| Compound | Symmetry | Functional | Remark | Result |
|---|---|---|---|---|
| threefold-coordinated N next to Nb in 2 nm HfO₂ on 1.17 nm SiO₂ with a +0.2 V dipole | - | HSE06 trap levels in multiphonon rate equations with Poisson's equation | - | log10 of the threshold voltage shift in mV -0.888 |
| diamond C(111) (θ_H = ⅔ ML, θ_F = ⅓ ML) under an applied strain of −1.5% | - | DFT-PBEsol | - | grafting reaction energy 0.270 eV per site |
| Al₂O₂Te | Cmmm | DFT-r2SCAN | - | net magnetic moment μ 0.00 Bohr magnetons per atom |
| FrSbO₃ | Fd-3m | HSE06+D3 | - | calculated band gap 1.42 eV |
| calcium in a 800 nm film of Ga₂₁In₁₅N₃₆ with a doping density of 4×10^17 cm^-3 | - | VASP (PBE+U) | - | trap level above the valence band edge 0.4558 eV; log₁₀ of the Shockley-Read-Hall (SRH) carrier lifetime -5.56 s; open circuit voltage (Voc) 1.49 V |
| arsenic in silicon (001) strained by −4% and exposed to hydrogen at Δμ = −0.22 eV | - | DFT-r2SCAN | - | surface energy γ 0.510 J m⁻²; chemical potential Δμ at clearing -1.02 eV; average surface stress 1.07 N/m; chemical-potential margin to the nearest phase boundary 0.12 eV; ΔE_seg -0.903 eV |
| GaAs with Be impurities at 10^16.91 cm⁻³, grown at 650 °C under conditions corresponding to 0.1 on a scale from anion-poor (0) to anion-rich (1) | - | Our DFT code (r2SCAN) | in holes, at the solubility limit | common logarithm of the doping limit per cubic centimetre 19.59 |
| ScIrSn | P-62m | DFT-r2SCAN | - | mean atomic volume 18.8 Å3/atom |
| Rh₂PbSi | Pmmn | DFT-r2SCAN | - | net magnetic moment μ 0.00 Bohr magnetons per atom |
| Ni impurity in Al at 520 °C and −0.8 GPa | - | VASP (PBE) | positive pressure is hydrostatic tension | impurity–vacancy exchange barrier 0.963 eV; attempt rate 1.04 THz; Ea for solute diffusion 1.66 eV; log base 10 of the solute diffusivity in square centimeters per second -12.84 |
| TbNiGa₂ | Cmcm | DFT-r2SCAN | - | mean atomic volume 17.2 Å3/atom |
| B2 CaPd (211) surface | - | r2SCAN+rVV10 | - | work function 2.99 eV |
| Sr₃(BO₃)As | P6₃/mmc | DFT-r2SCAN | - | formation enthalpy -2.60 eV atom⁻¹ |
| Mg₁₀Pd₁₁Au₂ | I4/mmm | a learned potential, on a structure that the potential relaxed and DFT didn't | - | mean atomic volume of the structure optimised with a machine-learned potential and not with DFT 15.40 Å3/atom; MLFF formation energy E_form of the MLFF-optimised structure without DFT re-optimisation -0.678 eV atom⁻¹; MLP-predicted formation energy with respect to competing phases for a structure relaxed by the MLP only, without DFT 34 meV atom⁻¹ |
| K2LiAlCl6 | P-3m1 | r2SCAN+rVV10 | - | hole polaron level depth (ε_pol − E_VBM) 2.65 eV; EST(h⁺) 0.85 eV |
| CsBi₂F₇ | Immm | DD-r2SCANH with spin-orbit coupling | - | bandgap difference (lowest direct − fundamental, DD-r2SCANH) 0.09 eV |